Simulation summary

Formula & Space group & Case & Theory & Surface energy [J/m2] \\
\hline
ordered Si0.5Sn0.25Ge0.25 & P4/mmm & (110) slab, film thickness 8.2 Å & PET-OMAD-S (machine-learned potential) & 0.51 \\
ordered Hg0.5Zn0.5Se0.5Te0.5 & P3m1 & (11-20) slab, film thickness 10.8 Å & Stillinger-Weber (force field) & 0.63 \\